Simulation summary

Compound & Symmetry & Functional & Result \\
\hline
orthorhombic LiYZrO$_{4}$ & Pmc2$_{1}$, #26 & r2SCAN meta-GGA & density 5.19 g/cm³; cohesive energy 6.51 eV/atom \\
ZrTiSi & Pnma & r2SCAN meta-GGA & density 5.21 g/cm³; energy above competing phases 23 meV/atom; cohesive energy 5.83 eV/atom; states at Fermi level 0.61 per eV per atom \\
cubic YPtBi & F-43m, #216 & r2SCAN meta-GGA & density 10.87 g/cm³; energy above competing phases -183 meV/atom; cohesive energy 5.20 eV/atom; states at Fermi level 0.012 per eV per atom \\
monoclinic C$_{3}$H$_{3}$N$_{3}$Cl$_{4}$ & C2, #5 & r2SCAN meta-GGA & density 1.65 g/cm³; energy above competing phases 314 meV/atom; cohesive energy 3.80 eV/atom \\